Calculations on the MOS structure with NbN gate, 2.5 nm HfO₂ dielectric and 0.4 nm SiO₂ interlayer (3 Sc in the capping plane, 2 N in the O plane) with VASP (PBE) yield a threshold voltage of 0.554 V, a common logarithm of the gate leakage current per unit area of -6.81 A/cm², a channel charge density of 2.38 10¹²/cm² and an EWF of 4.75 eV. Calculations on TiN on 2.2 nm HfO2 and 0.5 nm SiO2, oxygen plane with 1 C and 2 N with VASP (PBE) yield a threshold voltage of 0.166 V, a common logarithm of the gate leakage current per unit area of -3.90 A/cm² and an EWF of 4.37 eV. With our DFT code (r²SCAN), we obtain for the TiC electrode on a dielectric bilayer of 1.8 nm HfO₂ and 0.7 nm SiO₂ with 1 scandium, 3 nitrogen and 4 hafnium atoms in the capping, oxygen and contact planes respectively a threshold voltage of -0.104 V, a common logarithm of the gate leakage current per unit area of -2.17 A/cm², a channel charge density of 12.9 10¹²/cm² and an EWF of 4.10 eV. Calculations on MoC/HfO₂/SiO₂ (t_HfO₂ = 2.2 nm, t_SiO₂ = 0.5 nm, 1 C + 2 N in the O plane) with VASP (PBE) yield a threshold voltage of 0.385 V, a common logarithm of the gate leakage current per unit area of -4.96 A/cm² and an EWF of 4.59 eV. With our DFT code (LDA), we obtain for HfN on 1.8 nm HfO2 and 0.7 nm SiO2, cap plane with 2 Al, oxygen plane with 3 vacant, contact plane with 4 vacant a threshold voltage of 0.335 V, a common logarithm of the gate leakage current per unit area of -4.06 A/cm², an EWF of 4.54 eV and an ideal work of adhesion of 7.42 J/m².